According to rSCAN, cubic HfCdF6 [Fm-3m] (16 GPa) has an atomic volume of 16 Å^3/atom.
According to AM05, rhombohedral CuPd [R-3m] has a N(E) within ~0.4 eV of EF of 1.129 states/eV per atom.
At the PBEsol level, Ta2Mo3VC3 [P3m1] (remark: without LO-TO splitting) shows a highest-frequency Γ mode without LO–TO splitting of 674 cm-1.
At the PBEsol level, rhombohedral SnPb2Mg2S5 [R3m] (4 GPa) shows an atomic volume of 21 Å^3/atom.